{"formula": "ErNiSb2", "sg": "P4/nmm", "xc": "r²SCAN", "volume [A^3/atom]": 21.7}
{"formula": "Ti/3-layer ZnS/Si(110) heterostructure", "xc": "Our DFT code (LDA)", "n-type Schottky barrier height [eV]": 0.885, "work of separation W_sep [J m⁻²]": 1.25}
{"formula": "Ba incorporated into Al12Ga24N36", "xc": "VASP (HSE06 on PBE+U geometries)", "defect level above the VBM [eV]": 1.453, "activation energy for hole capture [eV]": 0.458, "DLTS peak position [K]": 728, "radiative electron capture coefficient [10⁻¹³ cm³/s]": 0.121}
{"formula": "Li2PdCl6", "sg": "P-31m", "xc": "r2SCAN+rVV10", "volume [A^3/atom]": 19.6}